Simulation summary

* C4H6N2S2Sn [No. 59], at 1 GPa: HSE06+D3 calculated minimum direct band gap 4.974 eV
* chalcopyrite AIS, -0.5% uniaxial strain along [110]: HSE06 hybrid DFT calculated minimum direct band gap 1.552 eV, orientationally averaged effective hole mass (harmonic average) 0.438 m_e [lab value: unstrained AgInS2 (chalcopyrite, I-42d): band gap 1.9 eV (298 K, low-temperature form)]
* α-strontium metasilicate [No. 15], +1.2% uniaxial strain along [010]: DFT (PBEsol) calculated minimum direct band gap 4.665 eV
* SrS3 (strontium trisulfide) [No. 113]: B1WC calculated minimum direct band gap 2.563 eV
* AgCl6RbSi [No. 149]: rMS-RPBEl calculated minimum direct band gap 3.232 eV
* C6FI2N3O6 [No. 5]: N12 calculated minimum direct band gap 2.047 eV
* LiHSe (lithium hydroselenide) [No. 9]: HSE06 hybrid DFT calculated minimum direct band gap 3.822 eV, median of the energy distribution of optical transitions 8.014 eV
* C7H9NO2S [No. 1], -0.75% biaxial strain in the (100) plane: revM11 calculated minimum direct band gap 10.56 eV
* InN3W [No. 26], +1% biaxial strain in the (001) plane: DFT (PBEsol) calculated minimum direct band gap 1.099 eV
* CH4N2O [No. 62]: TASK calculated minimum direct band gap 6.890 eV
* CdF6Ni [No. 148], -1% uniaxial strain along [0001]: HSE06 hybrid DFT calculated minimum direct band gap 3.857 eV, orientationally averaged effective hole mass (harmonic average) 3.234 m_e
* ZnInPS [R3m]: CAM-B3LYP calculated minimum direct band gap 4.391 eV
* GePbSe4Sr [No. 40], +1.2% shear strain between [100] and [010]: HSE06 hybrid DFT calculated minimum direct band gap 2.350 eV, median of the energy distribution of optical transitions 5.224 eV
* GaIn3Se2Te2 [No. 160], +2.4% biaxial strain in the (0001) plane: rev-vdW-DF2 calculated minimum direct band gap 0.223 eV
* Ga4Se7TeTl4 [No. 156]: r²SCAN+D3(BJ) (remark: doubtful: the gap is so narrow that the bands may be crossed or inverted) calculated minimum direct band gap 0.092 eV
* C5H5N3O [P-1]: vdW-DF calculated minimum direct band gap 2.411 eV